transition-state theory on rev-vdW-DF2//r²SCAN+rVV10 predicts that the reaction C6H6N* + H2 → aniline + H* at a full inhibitor layer of aniline (bound by aniline → C6H6N* + ½ H2; 2.0 per nm²) on bare (110) face of tungsten (surface cell area 1.48 nm², p = 10 Pa) (remark: r2SCAN+rVV10 missed its lab check on layers' densities and losses; a barrierless path may exist; includes a rearrangement of the surface; the adsorbed molecule has a nearly broken bond; the saddle covers only part of the step) has a log10 of the net turnover frequency in s⁻¹ at 150 °C, neglecting competing reactions of -18.2, a log10 of the net turnover frequency in s⁻¹ at 250 °C, neglecting competing reactions of -10.9, a log10 of the net turnover frequency in s⁻¹ at 350 °C, neglecting competing reactions of -7.0 and a log10 of the net turnover frequency in s⁻¹ at 450 °C, neglecting competing reactions of -4.8.
r²SCAN+rVV10 gives an N atom (in C6H18N3Zr; bonded to 2 C and Zr) of the adsorbed product of the step O-H* + Zr(NMe2)4 → O-Zr(NMe2)3* + HNMe2 on hydroxylated (-111) surface of monoclinic HfO2 with 2.3 terminal and 2.3 bridging OH groups per nm² (at a coverage of 0.76/nm²) (remark: the product may have lower forms) a shortest N–C bond length of 1.44 Å, a N-C bond length (max) of 1.46 Å, a d(N–Zr) of 2.08 Å and a z − z(top heavy atom of the adsorbate-free surface) of 2.9 Å.